DFT results

At the the study of doping limits (r²SCAN, against HSE06's band edges) level, Ga4Sb2SnTe (I-4) shows a p-type doping limit above the valence-band top of 0.11 eV and a n-type doping limit below the conduction-band bottom of 0.366 eV.

According to the study of doping limits (r²SCAN+rVV10, against HSE06's band edges), GaGeNaS4 (I-4) has a p-type doping limit above the valence-band top of 1.32 eV.

At the the study of doping limits (r²SCAN, against HSE06's band edges) level, O4SbSc (P2/c) shows a p-type doping limit above the valence-band top of 1.99 eV and a n-type doping limit below the conduction-band bottom of 0.87 eV.

According to the study of doping limits (r²SCAN, against HSE06's band edges), CdNb2O8Ti (P2) has a p-type doping limit above the valence-band top of 2.31 eV.

At the the study of doping limits (r²SCAN, against HSE06's band edges) level, In2O9Sc4 (P-3c1) shows a p-type doping limit above the valence-band top of 0.89 eV and a n-type doping limit below the conduction-band bottom of 0.86 eV.

At the the study of doping limits (r²SCAN+rVV10, against HSE06's band edges) level, Bi2O4Sr (C2/m) shows a p-type doping limit above the valence-band top of 1.14 eV.

According to the study of doping limits (r²SCAN+rVV10, against HSE06's band edges), Ti2ON2 (Cmc21) has a p-type doping limit above the valence-band top of 2.02 eV and a n-type doping limit below the conduction-band bottom of 0.08 eV.

According to the study of doping limits (r²SCAN, against HSE06's band edges), SrP2 (P21/c) has a p-type doping limit above the valence-band top of -0.47 eV.

At the the study of doping limits (r²SCAN, against HSE06's band edges) level, ordered Hg0.25Zn0.75Se (P-43m) shows a p-type doping limit above the valence-band top of -0.24 eV and a n-type doping limit below the conduction-band bottom of -0.06 eV.

According to the study of doping limits (r²SCAN+rVV10, against HSE06's band edges), ordered ZnSe0.75S0.25 (P-43m) has a p-type doping limit above the valence-band top of -0.48 eV and a n-type doping limit below the conduction-band bottom of 0.00 eV.

According to the study of doping limits (r²SCAN, against HSE06's band edges), BeCa2N2 (C2/m) has a p-type doping limit above the valence-band top of 0.65 eV and a n-type doping limit below the conduction-band bottom of -0.76 eV.

According to the study of doping limits (r²SCAN, against HSE06's band edges), MgCd2O3 (P-3m1) has a p-type doping limit above the valence-band top of 0.76 eV and a n-type doping limit below the conduction-band bottom of -1.13 eV.

According to the study of doping limits (r²SCAN+rVV10, against HSE06's band edges), Bi2MgO6Sn (P21/c) has a p-type doping limit above the valence-band top of 1.09 eV and a n-type doping limit below the conduction-band bottom of 2.11 eV.

According to the study of doping limits (r²SCAN, against HSE06's band edges), Tl2Ag2GeTe4 (Fmm2) has a p-type doping limit above the valence-band top of 0.27 eV.

According to the study of doping limits (r²SCAN+rVV10, against HSE06's band edges), Ag2SeSnTe2 (Cmc21) has a p-type doping limit above the valence-band top of -0.06 eV.

According to the study of doping limits (r²SCAN, against HSE06's band edges), AgCuTe3Zr (C2/m) has a p-type doping limit above the valence-band top of -0.04 eV and a n-type doping limit below the conduction-band bottom of 0.15 eV.